Simulation summary

Formula, Symmetry, System, Method, Remark, Result
Nb3Ga2 (100), No. 127, 3.5 Å film, DFT-PBE, -, density of states within about 0.2 eV of the Fermi level 1.012 states/eV per atom
CuGaO2, No. 160, "free-standing 2D crystal, 1 layer", rev-vdW-DF2, -, mean distance to the nearest neighbour 1.901 Å; height between the outermost atoms 8.817 Å; lattice constant a 3.093 Å
YNaOS (11-20), No. 156, 4.2 Å film, DFT (LDA), doubtful: it includes the strain energy of another functional's geometry, surface energy 0.52 J/m²
Mn2PtNi, No. 47, -, DFT (LDA), doubtful, lattice constant a 2.549 Å; lattice constant b 3.597 Å; lattice constant c 4.974 Å; density 13.24 g/cm³; mean distance to the nearest neighbour 2.273 Å; shortest distance between two atoms 2.084 Å
LuB2C2, No. 127, -, PET-MAD-S 1.6 (machine-learned potential), -, bulk modulus 167 GPa
W3MoSi8, P2/m, -, rev-vdW-DF2, -, density of states within about 0.4 eV of the Fermi level 0.125 states/eV per atom
SiGe (001), No. 51, "5.6 Å film, hydrogen-capped", DFT-PBE, -, surface energy relative to the bulk and H2 molecules 0.675 J/m²
Heusler MnRh2Ge (110), No. 225, 8.5 Å film, DFT-PBEsol, -, surface energy 1.63 J/m²